Au impurity in cubic hafnium nitride (HfN) [Fm-3m] (Δμ_i ≤ 0 and vacancy E_f ≥ 0 as the only bounds on the rich limits, no limits from other compounds) was studied in optB86b-vdW on r2SCAN geometries (remark: the same calculation in r2SCAN missed its lab check), where its equilibrium E_a for Hf-vacancy-assisted diffusion from the ground-state site, Hf-rich equals 6.09 eV, its activation energy for N-vacancy-mediated diffusion at equilibrium under Hf-rich conditions, referenced to the most stable site equals 3.26 eV, its activation energy for Hf-vacancy-mediated diffusion at equilibrium under N-rich conditions, referenced to the most stable site equals 3.18 eV and its equilibrium E_a for N-vacancy-assisted diffusion from the ground-state site, N-rich equals 6.99 eV.